α-cristobalite SiO2(101) with 4.9 single silanols per nm², reaction O-H* + Ni(dmamp)2 → O-Ni(dmamp)* + Hdmamp (first ligand exchange; dmamp = 1-dimethylamino-2-methyl-2-propoxo), 1.63 nm² cell | RPBE//r2SCAN+rVV10 (remark: r2SCAN+rVV10 missed its lab check on barriers; a higher saddle may lie on the way; a lower path may exist; a spin crossing wasn't calculated) | activation barrier (from the adsorbed state): 1.08 eV | transition-state energy (relative to the separated reactants): 0.91 eV | reverse barrier (from the adsorbed products): 0.10 eV | overall barrier (largest rise from any state to a later one, desorption included): 1.08 eV
Ge(100)-2×1 with the dangling bond of every dimer atom saturated by one H, etch step (*Ge)2(*GeH)GeBr + HBr(g) → (*Ge)2GeBr2 + *GeH2 (HBr breaking the Ge-Ge dimer bond), 1.28 nm² surface cell | RPBE//r2SCAN+rVV10 (remark: r2SCAN+rVV10 missed its lab check on barriers) | activation barrier (from the adsorbed state): 1.46 eV | transition-state energy (relative to the separated reactants): 1.51 eV | reverse barrier: 0.84 eV | overall barrier (largest rise from any state to a later one): 1.51 eV